First-principles data

With r2SCAN meta-GGA, we obtain for interstitial rhodium diffusion in hexagonal Ti (P6₃/mmc) a Rh magnetic moment at the saddle point of 0 μ_B, a saddle-point relaxation volume of 17.3 Å^3 and a closest Rh-Ti contact in the saddle-point configuration of 2.26 Å.